quartz (SiO2) (space group P3221), K–C defect pair (K_i–C_O), charge -1, atom: C with 3 Si at 1.75 to 1.76 Å, part of the defect
functional: PBEsol ΔSCF on r2SCAN geometries
remark: such values missed their lab check
C 1s BE shift referenced to the carbon-on-silicon defect with charge 0: -10.83 eV